DFT results

low-density a-InGaZnO$_{4}$ model with ρ = 5.53 g·cm⁻³, O atom (bonded to 2 In and 1 Ga; 3.03 Å from the defect) at an O vacancy holding two H (charge +2; as one H on metal and a hydroxyl; the missing O was bonded to 2 In, 1 Ga and 1 Zn; nearest metals Ga at 1.7 Å, Zn at 2.0 Å, In at 2.6 Å, In at 2.9 Å and Ga at 3.1 Å) by r2SCAN meta-GGA (remark: such values missed their lab check; a learned potential made the glass) => ¹⁷O quadrupole coupling C_Q (eQV_zz/h) 3.29 MHz, EFG asymmetry parameter η 0.58